First-principles data

DFT (PBEsol) predicts that HfO2 (space group Pbcn) (-1.5% uniaxial strain along [001]) has a CBM effective mass of 0.98 m₀. mBEEF gives CsKLaBiTe4 (space group P2/m) (remark: doubtful) a CBM effective mass of 0.27 m₀. r2SCAN+D3(BJ) gives Au1 Cl1 S2 (space group No. 20) (remark: doubtful: two programs disagree under rev-vdW-DF2) a CBM effective mass of 0.84 m₀. hybrid DFT (HSE06) gives AgYF4 (space group P4/mmm) a CBM effective mass of 0.58 m₀. TASK gives Be1 Ca1 H1 Sb1 (space group No. 156) a CBM effective mass of 0.45 m₀. DFT (PBEsol) gives Li2 Nb2 O7 Sr1 (space group No. 139) a CBM effective mass of 0.40 m₀. hybrid DFT (HSE06) predicts that F2 S1 Th1 (space group No. 59) has a CBM effective mass of 1.49 m₀. DFT (r2SCAN) gives Cs2 Hg1 Se2 (space group No. 12) a CBM effective mass of 0.41 m₀. HSE06+D3 gives CS2 (space group P42/mnm) a CBM effective mass of 1.54 m₀. DFT (PBEsol) predicts that Ba2 In2 O5 (space group No. 46) (+1% biaxial strain parallel to (001), zero out-of-plane strain) has a CBM effective mass of 0.24 m₀. WC predicts that K1 Se2 Ta1 (space group No. 194) has a CBM effective mass of 0.65 m₀. SG4 gives K1 Li1 O4 Zn3 (space group No. 8) a CBM effective mass of 0.28 m₀. MS2 gives MgAgAs-type TiPtGe (+2.4% biaxial strain parallel to (110), zero out-of-plane strain) (remark: doubtful) a CBM effective mass of 0.59 m₀. HISS predicts that C14H8Se2 (space group No. 61) (external pressure of 4 GPa) has a CBM effective mass of 1.23 m₀. TASK predicts that Se2 Sn1 Sr1 (space group No. 8) has a CBM effective mass of 0.21 m₀. DFT (r2SCAN) gives Au1 K3 Na2 O2 Te1 (space group No. 115) (-2% (001) biaxial strain) a CBM effective mass of 1.03 m₀.